Simulation summary

Within RPBE on r2SCAN geometries, Mn migration by the vacancy mechanism in Nb2N (P-31m) (on Nb's site, paired with a vacancy of Nb) (remark: the same calculation in r2SCAN missed its lab check) is found to have an activation energy of diffusion at a fixed vacancy concentration of 2.44 eV.
The hafnium-hafnium pair (Hf_La–Hf_La) in hexagonal lanthanum sesquioxide (charge +1, spin 1/2, about C1 symmetry, nucleus: Hf with 6 O at 2.10 to 2.15 Å, part of the defect, 3.96 Å from the atom with the most spin) was studied in DD-PBE0 on HSE06 geometries (remark: this charge is never the stable one; the isotropic part lacks core polarization), where its ¹⁷⁷Hf isotropic hyperfine parameter a_iso equals 17.9 MHz and its dipolar ¹⁷⁷Hf hyperfine coupling constant T (A∥ = a_iso + 2T) equals 0.52 MHz.
Within HSE06 on r2SCAN geometries, an ordered alloy formed by replacing 1 out of every 6 Ga atoms with Sc in gallium mononitride (GaN) (P6_3mc) (wurtzite, charge-neutral Ga5ScN6 supercell, space group P31m, (10-10)[-12-10] shear, other stress components relaxed) (remark: on a coarse k-mesh that may miss the band edges) is found to have a band gap at the r2SCAN peak stress (highest occupied to lowest unoccupied level, zero if the solute adds carriers) of 2.67 eV.
Within RPBE ΔSCF on r2SCAN+rVV10 geometries, a Cl atom (bonded to Si) of intact adsorbed SiH3Cl on bare (100) face of TiN (0.86 nm⁻² coverage) (remark: not checked against measurements; at best metastable, as a reacted form is lower; the hole is probably overscreened in this small cell; a charge-transfer final state, so the main line may lie higher) is found to have a BE(Cl 2p3/2) + Φ(adsorbate-free surface) − BE(Cl 2p3/2, Cl bonded to Si in SiH3Cl gas) of -4.29 eV.
grain-boundary diffusion of C along the Σ11 (332)[1-10] symmetric tilt boundary of fcc Cu was studied in RPBE (remark: the same calculation in r2SCAN missed its lab check), where its Ea along [1-10], with any defect formation energy included equals 0.59 eV, its Ea along [11-3], with any defect formation energy included equals 1.49 eV, its activation energy in the easiest direction minus the bulk value equals -0.47 eV and its effective boundary activation energy with segregation, Qgb + E_seg, minus the bulk activation energy (lowest-Q direction) equals -1.11 eV.
gaseous Si(SiH3)Cl2 (name: dichloro(silyl)silicon) was studied in G0W0@ωB97X-D3(BJ)//ωB97X-D3(BJ) (remark: not checked against measurements), where its electron binding energy of occupied level 1, numbered downward from the highest with degenerate levels taken together equals 8.5 eV, its electron binding energy of occupied level 2, numbered downward from the highest with degenerate levels taken together equals 11.0 eV, its electron binding energy of occupied level 3, numbered downward from the highest with degenerate levels taken together equals 11.5 eV, its electron binding energy of occupied level 4, numbered downward from the highest with degenerate levels taken together equals 12.0 eV, its electron binding energy of occupied level 5, numbered downward from the highest with degenerate levels taken together equals 12.4 eV and its electron binding energy of occupied level 6, numbered downward from the highest with degenerate levels taken together equals 12.7 eV.
Within r2SCAN+rVV10, the ligand transfer F* + Ga(CH3)3 → CH3* + GaF(CH3)2, which hands CH3 to a top Sn atom (originally bonded to 6 F) on (001) SnF4 surface (surface area of 1.65 nm² per cell) (remark: this method missed its lab check on barriers; a more strongly bound state lies off this path) is found to have an overall activation barrier including product desorption (maximum energy increase from any state to a subsequent one) of 1.09 eV.
Within HSE, the aluminum-nitrogen pair (Al_C–N_C) in cubic carbon (C) (Fd-3m) (charge +1, spin 1/2, about Cs symmetry, nucleus: C with 4 C at 1.49 to 1.56 Å, 1.49 Å from the atom with the most spin, mean of 2 alike) (remark: probably depends on the cell's size) is found to have a ¹³C hyperfine tensor eigenvalue with the smallest absolute value of -2.39 MHz, an intermediate-magnitude principal value of the ¹³C hyperfine tensor of -8.27 MHz, a principal ¹³C hyperfine coupling constant of largest magnitude of -8.80 MHz and a core-polarization contribution to the ¹³C isotropic hyperfine coupling constant of -1.23 MHz.